Simulation summary

cubic NiCa4 (space group Pm-3m) was studied in HISS (remark: without LO-TO splitting), where its highest optical phonon frequency at Γ equals 187 cm⁻¹. Cu2P (space group Fm-3m) was studied in r2SCAN meta-GGA (remark: without LO-TO splitting), where its highest optical phonon frequency at Γ equals 280 cm⁻¹.